[r2SCAN ΔSCF on r2SCAN+rVV10 geometries] fluorinated monoclinic HfO2(-111), with 18.3 F per nm², surface Hf atom (bonded to 4 F and 4 O; 2.2 Å below the adsorbate-free surface's top heavy atom; one of 2 alike) beside intact adsorbed TiCl4, coverage 0.76 per nm² (remark: its lab check passed, but had no case like this; the surface is metastable, as it has a lower form; partly dissociated, with a bond stretched by over 18%; a bond of the surface opens; less sure for a transition metal in a compound): core-level Hf 4f7/2 binding-energy shift (relative to the substrate's own line) = 0.97 eV, initial-state part of the Hf 4f7/2 shift (relative to the substrate's own line) = 0.63 eV, final-state (screening) part of the Hf 4f7/2 shift (relative to the substrate's own line) = 0.34 eV